r²SCAN+rVV10 run on Ba3Te2S [P-3m1, no. 164], absolute temperature 600 K finished: wavenumber below which vibrational modes carry 50% of the heat current = 44 1/cm, wavenumber below which vibrational modes carry 90% of the heat current = 81 1/cm
r²SCAN+rVV10 run on Bi2Se2S [R-3m, no. 166], absolute temperature 600 K finished: wavenumber below which vibrational modes carry 50% of the heat current = 29 1/cm, wavenumber below which vibrational modes carry 90% of the heat current = 110 1/cm
r²SCAN+rVV10 run on niobium telluride Nb3Te4 [P6_3/m, no. 176], absolute temperature 300 K finished: wavenumber below which vibrational modes carry 50% of the heat current = 38 1/cm, wavenumber below which vibrational modes carry 90% of the heat current = 98 1/cm
r²SCAN run on HfSrGe2O7 [C2, no. 5], absolute temperature 600 K finished: wavenumber below which vibrational modes carry 50% of the heat current = 66 1/cm, wavenumber below which vibrational modes carry 90% of the heat current = 283 1/cm